Simulation summary

Cu (Fm-3m), ordered alloy with Mg on 1 of 16 Cu sites, neutral Cu15Mg cell of symmetry Im-3m, in tension along [110], other stresses relaxed
functional: r2SCAN
deformation energy ΔE at 1% strain in tension: 0.5 meV atom⁻¹
deformation energy ΔE at 2.5% strain in tension: 2.8 meV atom⁻¹
deformation energy ΔE at 5% strain in tension: 9.3 meV atom⁻¹
deformation energy ΔE at 6.2% strain in tension: 13.2 meV atom⁻¹
deformation energy ΔE at 7% strain in tension: 15.5 meV atom⁻¹
deformation energy ΔE at 7.5% strain in tension: 17.2 meV atom⁻¹

Mo (Im-3m), ordered alloy with Ge on 1 of 16 Mo sites, neutral Mo15Ge cell of symmetry Pm-3m, in tension along [100], other stresses relaxed
functional: r2SCAN
deformation energy ΔE at 15% strain in tension: 242.0 meV atom⁻¹
deformation energy ΔE at 17.5% strain in tension: 293.8 meV atom⁻¹